Simulation summary

[DFT (r2SCAN)] Ag₅CuAs₂S₈ in #5, at 0.5 GPa: volume = 21.6 A^3/atom
[SOGGA] In₂Ti₃Ta₃ in #107: formation energy from the elements = -0.14 eV/atom
[DFT (r2SCAN)] Al₄NiTi in #24: formation energy from the elements = -0.31 eV/atom
[hybrid DFT (HSE06)] CuLaP in #194, on the lattice of LaPdP: density of states within about 0.2 eV of the Fermi energy = 0.625 states/eV per atom
[PET-MAD-S 1.6 (machine-learned potential)] Ga₅N₂Sb₃ in #8: formation energy from the elements = 0.01 eV/atom
[DFT (PBEsol)] RbInTe in Cmcm, on the lattice of KInTe: density of states within about 0.2 eV of the Fermi energy = 0.059 states/eV per atom
[GFN1-xTB (tight binding)] Nb2W2S7Te in P3m1: lowest zone-center optical phonon frequency (negative if imaginary) = -25.96 cm^-1
[PET-OMat-S (machine-learned potential)] LaPb2BiO6 in R-3: bulk modulus = 71 GPa
[MACE-MPA-0 (machine-learned potential)] ZnRhSr₂N in #123: c44 = 21.56 GPa, ν (Hill average) = 0.274, isotropic aggregate V_P = 3.946 km/s, polycrystalline shear wave velocity = 2.203 km/s, elastic-constant Debye temperature T_D = 256.8 K
[MACE-MPA-0 (machine-learned potential)] CdMoHf₂ in #123: c44 = 66.34 GPa, ν (Hill average) = 0.298, isotropic aggregate V_P = 4.035 km/s, polycrystalline shear wave velocity = 2.164 km/s, elastic-constant Debye temperature T_D = 265.1 K
[MACE-MPA-0 (machine-learned potential)] RuSrN₃ in #63: volume = 15.3 A^3/atom
[rVV10] Fe3CoNi2 in C2/m: magnetization M = 1.64 Bohr magnetons per atom
[DFT (PBEsol)] Zr₃YN₄ in #194: volume = 12.3 A^3/atom
[DFT (PBEsol)] SrLi₂GeSe₄ in #121, at 1 GPa: computed band gap E_g = 1.09 eV
[BEEF-vdW] Mg4GaPb in Imma (remark: doubtful: it includes the strain energy of another functional's geometry): formation energy from the elements = -0.02 eV/atom
[HSE06+D3(BJ)] Zr₂HfS₂Te₃Se in #1, Cm order with 31% unlike pairs (remark: doubtful: it includes the strain energy of another functional's geometry): total energy with respect to the Cm configuration with 44% unlike-atom pairs = 3.563 meV atom⁻¹
[hybrid DFT (HSE06)] InCuRbF₆ in #163: magnetization M = 0.11 Bohr magnetons per atom
[DFT (r2SCAN)] AlCuPt₂ in #10, +1% uniaxial strain along [001]: lattice constant a = 4.406 angstrom, cell length b = 2.847 angstrom, lattice parameter c = 4.876 angstrom, density ρ = 14.04 g/cm³, mean nearest-neighbour distance = 2.613 angstrom, distance from platinum to the closest atom in its first coordination shell = 2.613 angstrom
[PET-OMat-S (machine-learned potential)] Zn₄CoPtScLa in #38: volume = 18.3 A^3/atom
[AM05] antifluorite Be₂Si: density of states within about 0.2 eV of the Fermi energy = 0.142 states/eV per atom
[DFT (r2SCAN)] Ga4AlP5 in I-4m2, at 3 GPa: lattice constant a = 3.819 angstrom, lattice parameter c = 26.96 angstrom, density ρ = 3.893 g/cm³, mean nearest-neighbour distance = 2.337 angstrom, distance from phosphorus to the closest atom in its first coordination shell = 2.335 angstrom, first-shell P bond distance (max.) = 2.340 angstrom
[rev-vdW-DF2] Ta₂PtTe₆ in #12: density of states within about 0.2 eV of the Fermi energy = 0.432 states/eV per atom
[DFT (r2SCAN)] V8Zn in I4/mmm, +1% uniaxial strain along [100]: volume = 13.4 A^3/atom
[rVV10] C4H10Se in P1, on the lattice of C4H10S: effective mass of electrons = 0.93 m_e
[PBEsol+SOC] Ni₂MgB₂ in #139: computed band gap E_g = 0.00 eV
[DFT (r2SCAN)] TiAlAgTe₄ in #82: formation energy from the elements = -0.48 eV/atom
[DFT (r2SCAN)] Rh₂Mo in #139: elastic-constant Debye temperature T_D = 459.8 K
[AM05] VNbZrN₃ in #44: density of states within about 0.2 eV of the Fermi energy = 0.563 states/eV per atom, near-E_F spin polarization = 16.78 %, maximum local spin moment = 0.607 Bohr magnetons
[PET-OMat-S (machine-learned potential)] CaSrNI in #160: bulk modulus = 45 GPa
[HSE06+D3] CdN₃ in #14, at 12 GPa: first-shell Cd bond distance (max.) = 2.891 angstrom, volumetric strain = -19.96 %
[DFT (PBEsol)] BiIn₂LuTe₄ in #10: formation energy from the elements = -0.53 eV/atom
[hybrid DFT (HSE06)] CoRuCu16 in C2/m: magnetization M = 0.17 Bohr magnetons per atom